Calculated properties

formula  space group  theory  result
Mg1 Rh3 Sb3 V2  Cc  r2SCAN meta-GGA  3d-projected electron count per V site in the occupied bands 3.8; vanadium 3d band centre (filled states only, valence band top at zero) -1.61 eV; 4d-projected electron count per Rh site in the occupied bands 8.5; rhodium 4d band centre (filled states only, valence band top at zero) -3.02 eV; 5s-projected electron count per Sb site in the occupied bands 1.6; antimony 5s band centre (filled states only, valence band top at zero) -10.01 eV
Cr1 Ga1 Rh2  I4/mmm  r2SCAN meta-GGA  4p-projected electron count per Ga site in the occupied bands 2.3; centre of gravity of the occupied Ga 4p states with respect to the Fermi energy -3.88 eV